First-principles data

amorphous ternary oxide containing indium and gallium in a mole ratio of 3 to 1, O atom (neighbours Ga at 1.85 Å (which has 4 O), In at 2.16 Å (5 O), In at 2.24 Å (3 O); 3.08 Å from the defect) at an O vacancy (charge 0; the missing O was bonded to 3 In; nearest metals In at 1.6 Å, In at 2.2 Å, In at 2.6 Å, In at 2.8 Å and Ga at 3.0 Å) by r2SCAN with a full core hole (remark: such values missed their lab check; a learned potential made the glass) → shift of the onset of the O K-edge absorption (relative to the same atom without the defect) -0.21 eV, shift of the centroid of the O K-edge absorption (relative to the same atom without the defect) -0.20 eV